Calculated properties

Calculations on monoclinic PtMnTe₄ (P2/m, #10) with N12 (remark: not the ground state) yield a DOS within ~0.2 eV of EF of 0.620 states/eV per atom, a spin polarization near EF of -20.74 % and a maximum site-projected spin moment of 2.985 μB.